Simulation summary

[LDA (VWN)+U] CoF2 (P42/mnm): magnetic moment = 1.00 μ_B/atom
[HSE06] MgCd2CoO4 (P3m1) (remark: not the ground state): magnetic moment = 0.38 μ_B/atom
[rSCAN] lacunar spinel Mo4AlS8 (F-43m): magnetic moment = 0.07 μ_B/atom
[PBEsol] NbCoCu (Imma), -2.4% uniaxial strain along [001]: magnetic moment = 0.10 μ_B/atom
[WC+SOC] Fe (I4/mmm): magnetic moment = 0.00 μ_B/atom [experiment: Fe (bct, I4/mmm): saturation moment per atom = 2.2 μB (40 K, 0.8 nm film on MgO(001), Au capped, polarised neutron reflection)]
[LDA] Fe2CoNi (P4/mmm), -1.5% uniaxial strain along [100]: magnetic moment = 1.65 μ_B/atom
[PBEsol] AlMoCo4 (F-43m) (remark: doubtful): magnetic moment = 0.13 μ_B/atom
[WC] VTe2, 2D form: magnetic moment = 0.20 μ_B/atom